DFT results

PET-OMat-S (machine-learned potential) gives orthorhombic In₅AlAs₄P₂ (Pmm2, No. 25) a heat of formation of -0.27 eV/atom.
DFT-PBE predicts that orthorhombic ordered Ga₀.₅Al₀.₅N (Pmc2₁, No. 26) has a heat of formation of -0.93 eV/atom.